Simulation summary

compound; space group; case; theory; calculated band gap Eg [eV]; observed
cubic perovskite CdTiO3; -; on the lattice of EuTiO3; r2SCAN+rVV10; 0.36; unstrained CdTiO3 (phase not stated): band gap 2.8 eV
monoclinic RuRhCo2; C2/m, no. 12; +1% biaxial strain in the (100) plane; PBE; 0.00; -
tetragonal Bi2OSeCl2; P-4m2, no. 115; -; PBE0@PBE; 2.48; -
orthorhombic CdZnF4; Cmmm, no. 65; at 6 GPa; HSE06@PBE; 5.36; -